{"formula": "amorphous In-Ga-Zn oxide (In:Ga:Zn = 1:3:2)", "case": "O atom (bonded to 1 In and 2 Ga; 2.62 Å from the defect) at interstitial H (charge -1; as H on metal; nearest metals Ga at 1.6 Å, Zn at 1.8 Å, Ga at 3.1 Å, In at 3.2 Å and Ga at 3.3 Å)", "xc": "LAK on r2SCAN geometries", "remark": "such values missed their lab check; a learned potential made the glass; usually not the lowest form at this charge", "quadrupole coupling C_Q of ¹⁷O [MHz]": 4.63}
{"formula": "acid dissociation [Cd(C2H6O7P2)(H2O)4] ⇌ [Cd(C2H5O7P2)(H2O)4]⁻ + H⁺ in water", "case": "ligand, in any protonation state: 1-hydroxyethane-1,1-diphosphonate", "xc": "r2SCAN-D4/SMD//B3LYP-D4 with no outer waters and a literature proton hydration energy", "remark": "the same calculation in ωB97M-V/SMD missed its lab check; the method's mean absolute error on like measurements is 4.0 log units", "pKa at 25 °C": 6.5}
{"formula": "monoclinic ZrO2", "sg": "P2_1/c, no. 14", "case": "Sr_Zr-Cl_O associate, charge -2, spin 1/2, on the O site with 3 Zr at a mean 2.09 Å, about C1 symmetry, nucleus: Zr with 7 O at 2.05 to 2.27 Å, 5.57 Å from the atom with the most spin", "xc": "DD-PBE0 on HSE06 geometries", "remark": "hardly checked against measurements for such a metal; the orbital term is left out, and may be large; the isotropic part lacks core polarization", "axial ⁹¹Zr hyperfine coupling b (A∥ = a + 2b) [MHz]": 0.31}
{"formula": "Ga-Zn-O in the amorphous phase (Ga:Zn at. ratio 1:2)", "case": "Ga atom (bonded to 4 O; 3.85 Å from the defect) at an O vacancy holding two H (charge 0; as two H on metals; the missing O was bonded to 1 Ga and 3 Zn; nearest metals Ga at 1.8 Å, Zn at 2.1 Å, Zn at 2.2 Å, Zn at 3.1 Å and Zn at 3.2 Å)", "xc": "HSE06 on r2SCAN geometries", "remark": "such values missed their lab check; a learned potential made the glass; includes a lasting rearrangement of the glass", "quadrupole coupling C_Q of ⁷¹Ga [MHz]": 9.6}
{"formula": "4H-SiC", "sg": "P63mc", "case": "Mn on C's site, 4H polytype, quasi-cubic (k) C site, charge +2, 3 unpaired electrons, Mn relaxed off the site, like an interstitial beside a vacancy", "xc": "PBEsol (partly with r2SCAN force constants) + T-matrix", "remark": "not checked against measurements; the defect's scattering is probably a little low; a charged defect's resonance can depend on the cell's size; leaves out scattering by the defect's spin or reorientation; from a small supercell, whose images affect the defect strongly", "lowest resonant phonon-scattering frequency (sharp or broad, from the scattering phase shifts) [THz]": 3.5}
{"formula": "In-Ga-O in the amorphous phase (In:Ga at. ratio 3:1)", "case": "O atom (neighbours Ga at 1.87 Å (which has 5 O), In at 2.23 Å (6 O), In at 2.27 Å (6 O), In at 2.53 Å (4 O); 2.65 Å from the defect) at an O vacancy holding one H (charge 0; as H on metal; the missing O was bonded to 2 In and 1 Ga; nearest metals In at 2.0 Å, Ga at 2.2 Å, Ga at 2.9 Å, In at 3.3 Å and In at 3.6 Å)", "xc": "DFT (r2SCAN)", "remark": "a learned potential made the glass; it may ionize in a larger cell; this form is never the stable one in HSE06", "net s spin on the atom (in its PAW sphere) [electrons]": 0.009, "net p spin on the atom (in its PAW sphere) [electrons]": 0.040}
{"formula": "TaSi2", "sg": "P6_222, no. 180", "case": "V_Si–N complex, N neighboring 1 Si and 2 Ta, vacancy creation included, reference states: N2(g) for added N, elemental silicon for removed Si", "xc": "r2SCAN+rVV10 on rescaled r2SCAN geometries", "remark": "not checked against measurements", "solution energy (without zero-point energy) [eV]": 2.52, "solution energy (with zero-point energy from r2SCAN) [eV]": 2.54}
{"formula": "the reaction CuCl* → Cu* + Cl* on Al-terminated θ-CuAl2(001) precovered with 5.5 Cu per nm²", "case": "1.46 nm² cell", "xc": "harmonic transition-state theory on r2SCAN+rVV10//rev-vdW-DF2", "remark": "the same calculation in rev-vdW-DF2 missed its lab check on clean surfaces' barriers; the surface itself rearranges; an adsorbed state may be short-lived; the layer has a lower arrangement that the search missed; the layer rearranges into a lower form than its reference; a lower path, on which other bonds change too, may exist", "log10 of the backward rate constant in s⁻¹ (300 °C, per site at unit coverages)": 7.8}
{"formula": "SiH3Cl(ads) → SiH3(ads) + Cl(ads) on NbSi2(10-12) (Si termination, Si precoverage 13.7 nm⁻²)", "case": "slab area 1.53 × 10⁻¹⁴ cm² per cell", "xc": "harmonic transition-state theory on RPBE//rev-vdW-DF2", "remark": "the layer has a lower arrangement that the search missed", "log10 of the reaction probability per collision from the gas (300 °C)": -10.5}
{"formula": "cubic In2O3 (Ia-3) doped with 1.9×10²¹ cm⁻³ Se (6.25% of the In sites)", "case": "periodic neutral impurity centers of point group 1, first coordination shell of 6 O, pristine r2SCAN lattice vectors, non-SOC calculation", "xc": "DFT (r2SCAN)", "remark": "not checked against measurements; another form is close in energy, and other methods may prefer it", "calculated mean energy of the lowest impurity band in the gap (above the valence band edge) [eV]": 0.08, "calculated bottom of the lowest impurity band in the gap (above the valence band edge) [eV]": 0.03, "calculated top of the lowest impurity band in the gap (above the valence band edge) [eV]": 0.14, "filling of the lowest impurity band in the gap [%]": 100, "share on Se of the lowest impurity band in the gap [%]": 0.0, "share on Se's neighbors of the lowest impurity band in the gap [%]": 32}
{"formula": "amorphous InGaZnO_x (In/Ga/Zn molar ratio 2/3/1)", "case": "H atom (neighbours Ga at 1.57 Å (which has 3 O), In at 2.36 Å (5 O); nearest O at 2.48 and 2.67 Å) at an O vacancy holding one H (charge -1; as H on metal; the missing O was bonded to 2 In, 1 Ga and 1 Zn; nearest metals In at 2.1 Å, Zn at 2.1 Å, Ga at 2.3 Å, In at 2.9 Å and Ga at 3.4 Å)", "xc": "LAK on r2SCAN geometries", "remark": "such values missed their lab check, which had only other elements; a learned potential made the glass; it may ionize in a larger cell; metals trap two of the electrons, and in HSE06 such forms are almost never as stable as charge +1", "quadrupole coupling C_Q of ²H [MHz]": 0.071, "field-gradient asymmetry η": 0.19}
{"formula": "the gas-phase ligand exchange HfF4 + SiCl4 → HfClF3 + SiCl3F", "xc": "transition-state theory with Eckart tunneling on ωB97M-V//ωB97X-D3(BJ)", "remark": "not checked against measurements; part of the path wasn't followed, so the barrier may be higher", "log10 of the reaction probability per collision (100 °C, high-pressure limit)": -10.9, "log10 of the reaction probability per collision (200 °C, high-pressure limit)": -9.7, "log10 of the reaction probability per collision (300 °C, high-pressure limit)": -8.9, "log10 of the reaction probability per collision (400 °C, high-pressure limit)": -8.3}
{"formula": "interstitial O in amorphous In-Zn oxide (In:Zn = 1:5)", "case": "mean over sites", "xc": "HSE06 + transition-state theory with r2SCAN prefactors", "remark": "a learned potential made the glass; not checked against measurements; it may sooner change its charge at most sites; a lower hop is often missed", "log10 of the lowest-barrier hop's rate per second (charge -2, the spare oxide ion moves on, at 100 °C)": -2.6, "log10 of the lowest-barrier hop's rate per second (charge -2, the spare oxide ion moves on, at 250 °C)": 1.9, "log10 of the lowest-barrier hop's rate per second (charge -2, the spare oxide ion moves on, at 400 °C)": 4.4}
{"formula": "wurtzite Zn0.67Mg0.33O doped with Sc (12.5% of cation sites), charge-compensated by cation vacancies (6.25% of cation sites)", "case": "σ = 0, monodomain, single SQS configuration, Zn23Mg16Sc6O48", "xc": "DFT (r2SCAN)", "remark": "the same calculation in r2SCAN+rVV10 missed its lab check; uncertain, as one strain is very soft", "piezoelectric constant d31 [pm/V]": -20.2, "piezoelectric constant d15 [pm/V]": -6.8}
{"formula": "bare Ir(111)", "case": "gain peak (mostly the scissor of CH2 bonded to two C) in the infrared difference spectrum (after less before, reacting groups only, field normal to the surface, 20 cm-1 line width) of the step Ru(EtCp)2 → C14H17Ru* + H* (Ru(EtCp)2 dissociates at a C-H bond of an ethyl's CH3), 1.0 nm² cell", "xc": "r2SCAN+rVV10", "remark": "such values missed their lab check in r2SCAN+rVV10; the product may have lower forms", "harmonic wavenumber [cm-1]": 1444}
{"formula": "hexagonal La2O3", "sg": "P-3m1", "case": "F on O's site next to Y on La's site, in its lowest form at each charge", "xc": "DD-r2SCAN", "remark": "not checked against measurements", "transition level above valence band (+1/-1) [eV]": 5.48, "pressure coefficient of the transition level's height above the valence band (+1/-1) [meV/GPa]": 31, "pressure coefficient of the transition level's depth below the conduction band (+1/-1) [meV/GPa]": -28}
{"formula": "α-quartz SiO2(10-10) with 7.6 vicinal silanols per nm²", "case": "reaction O-H* + Si2Cl6 → O-Si(SiCl3)Cl2* + HCl (first ligand exchange; SiCl3 = trichlorosilyl), 1.31 nm² cell", "xc": "HSE06-D3(BJ)//r2SCAN+rVV10 with a ωB97M-V cluster correction", "remark": "r2SCAN+rVV10 missed its lab check on barriers", "activation barrier (from the adsorbed state) [eV]": 0.70, "transition-state energy (relative to the separated reactants) [eV]": 0.05, "reverse barrier (from the adsorbed products) [eV]": 0.52, "overall barrier (largest rise from any state to a later one, desorption included) [eV]": 0.70}
{"formula": "AlH3I* → AlH3* + I* step on Al-terminated D0₂₃-ZrAl3(110)", "xc": "harmonic transition-state theory on RPBE//rev-vdW-DF2", "log10 of the forward rate constant in s⁻¹ (200 °C)": 11.6, "log10 of the forward rate constant in s⁻¹ (300 °C)": 11.7, "log10 of the forward rate constant in s⁻¹ (400 °C)": 11.8, "log10 of the backward rate constant in s⁻¹ (300 °C, per site at unit coverages)": 8.2}
{"formula": "Si-Si cleavage reaction between F⁻(aq) and the Si(SiH3)(OH)2-SiH3 cluster model of silicon", "case": "associative attack at 1 molar etchant, with 4 more water molecules included explicitly", "xc": "PBE0-D3(BJ)/SMD//B3LYP-D4", "remark": "this method missed its lab check", "Gibbs energy of the reactant complex relative to the separated reactants (25 °C) [kJ/mol]": 2.1, "Gibbs energy of the first transition state relative to the separated reactants (Si-F forms, 25 °C) [kJ/mol]": 44.4, "Gibbs energy of the first intermediate relative to the separated reactants (adduct, 25 °C) [kJ/mol]": 28.3, "Gibbs energy of the second transition state relative to the separated reactants (Si-Si breaks, 25 °C) [kJ/mol]": 40.3, "Gibbs energy of the second intermediate relative to the separated reactants (with the bond broken and a new group on the center, 25 °C) [kJ/mol]": 21.9, "Gibbs energy of the product complex relative to the separated reactants (25 °C) [kJ/mol]": -70.1}
{"formula": "cleavage of the AlH–acac bond of adsorbed AlH(acac) on the Al-terminated (10-11) surface of Ni2Al3", "case": "acac: acetylacetonate", "xc": "harmonic transition-state theory on RPBE//rev-vdW-DF2", "log10 of the forward rate constant in s⁻¹ (200 °C)": 2.1, "log10 of the forward rate constant in s⁻¹ (300 °C)": 4.1, "log10 of the forward rate constant in s⁻¹ (400 °C)": 5.5, "log10 of the backward rate constant in s⁻¹ (300 °C, per site at unit coverages)": 4.5}
{"formula": "amorphous InGaZnO_x (In/Ga/Zn molar ratio 1/1/4)", "case": "Ga atom (bonded to 4 O at 1.81 to 1.89 Å) (the lower in coupling of 2 such), non-defective cell, melt-quench realization 5", "xc": "LAK on r2SCAN geometries", "remark": "such values missed their lab check; a learned potential made the glass", "quadrupole coupling C_Q of ⁷¹Ga [MHz]": -12.7}
{"formula": "hydroxylated m-HfO2(001) slab carrying 7.6 bridging OH groups per square nanometre", "case": "reaction O-AlEt2* + H2O → O-AlEt(OH)* + C2H6 (co-reactant's ligand exchange; following O-H* + AlEt3 → O-AlEt2* + C2H6; the grafted Al is bonded to two O of the surface), simulation box cross-sectional area: 1.06 nm2", "xc": "HSE06-D3(BJ)//r2SCAN+rVV10", "lowest unoccupied level of the slab (after the step, with any gaseous product gone, relative to vacuum) [eV]": -1.88}
{"formula": "vacant Si site near the boundary between SiO2 and a Si(111) substrate", "case": "Si side of interface 2, 0.7 Å in, 1×O + 3×Si bonding", "xc": "hybrid DFT (HSE06)", "remark": "one site in one model", "net spin moment (charge state -2) [μB]": 0.00, "shortest distance across the vacancy, O-Si (charge state -2) [Å]": 1.72}
{"formula": "cubic In2O3", "case": "N_O-N_O associate, charge +2, spin 1, about C2 symmetry, nucleus: O with 4 In at 2.10 to 2.28 Å, 3.25 Å from the atom with the most spin, mean of 2 alike", "xc": "r2SCAN on HSE06 geometries", "remark": "in a test radical the isotropic part was over 25% off the all-electron value", "isotropic ¹⁷O hyperfine coupling a [MHz]": -5.18, "axial ¹⁷O hyperfine coupling b (A∥ = a + 2b) [MHz]": -1.35}
{"formula": "interstitial O near the Si2N2O/Si(001) interface", "case": "8.2 Å into the Si from interface 1, bonded to 2 Si at charge 0", "xc": "HISS", "remark": "one site in one model; shallow levels aren't counted", "stable charge across the gap of Si [e]": 0.00}
{"formula": "V_O with added S near the a-SiO2/a-InGaZnO4 interface", "case": "at a depth of 3.3 Å in amorphous InGaZnO4 from interface 1", "xc": "hybrid DFT (HSE06)", "remark": "one site in one model; the passivant doesn't stay bonded at the defect", "net spin moment (charge state +5) [μB]": 1, "length of the S atom's shortest bond, to O (charge state +5) [Å]": 1.515, "intrinsic atomic orbital (IAO) charge of the S atom (charge state +5) [e]": 1.29, "largest Hirshfeld spin of one atom, on S (charge state +5) [μB]": 0.57}
{"formula": "near-interface V_O for SiO2 on polar 4H-SiC faces, model 3", "case": "4.4 Å inside the a-SiO2 layer, measured from interface 2 with the C-face (000-1) of 4H-SiC, site bonded to 2 Si atoms", "xc": "hybrid DFT (HSE06)", "remark": "one site in one model; one charge is only metastable; this method missed its lab check", "transition level above valence band of amorphous SiO2 (+1/0) [eV]": 1.04, "transition level below conduction band of amorphous SiO2 (+1/0) [eV]": 6.43}
{"formula": "wurtzite GaN with Mg on 12.5% of the cation sites and W on 4.17% of the cation sites", "case": "stress-free, one quasi-random Ga40Mg6W2N48 cell, lowest unconstrained path found for polarization reversal in 48 formula units", "xc": "r2SCAN+rVV10", "volume per cation site (at the transition state) [Å³]": 23.72, "c/a ratio (at the transition state)": 1.629, "calculated band gap (at the transition state) [eV]": 1.62}
{"formula": "homogeneous gas reaction in which RhCl(PF3) oxidatively adds HF to afford RhHClF(PF3)", "xc": "PBE0-D3(BJ)//ωB97X-D3(BJ)", "remark": "the same calculation in ωB97M-V missed its lab check on activation energies", "activation enthalpy at 298 K (from separated reactants, singlet path) [kJ/mol]": 26.4}
{"formula": "MgZnSe2", "sg": "No. 115", "case": "substitutional boron impurity at the zinc site, an ordered alloy", "xc": "DD-RSH-CAM", "distance from the B atom to its nearest neighbour, Se (charge +1) [Å]": 2.11, "displacement of the B atom from the lattice site (charge +1) [Å]": 0.00, "distance from the B atom to its nearest neighbour, Se (charge -1) [Å]": 2.18, "displacement of the B atom from the lattice site (charge -1) [Å]": 1.51}
{"formula": "Ga vacancy near the interface of Al2O3 on In0.5Ga0.5As(001) with As surface termination", "case": "2.4 Å toward the In0.5Ga0.5As interior from interface 2, at the lower, As-terminated (001) face of In0.5Ga0.5As against Al2O3, 4 As neighbour shell", "xc": "hybrid DFT (HSE06)", "remark": "one site in one model; the defect moves or rebonds away from this site; this method missed its lab check", "isotropic As-75 hyperfine coupling of the atom with the most spin (charge state 0) [MHz]": 198.6}
{"formula": "ZnF2(110) with one added ZnF2 unit", "case": "ligand transfer F* + Sn(acac)2 → acac* + SnF(acac), which hands acac to the added Zn atom (originally bonded to 5 F), 1.65 nm² cell", "xc": "HSE06-D3(BJ)//r2SCAN+rVV10", "remark": "r2SCAN+rVV10 missed its lab check on barriers; a higher saddle may lie on the way; a lower path may exist; a more strongly bound state lies off this path; the saddle covers only a later part of the step", "overall barrier (largest rise from any state to a later one, desorption included) [eV]": 0.90}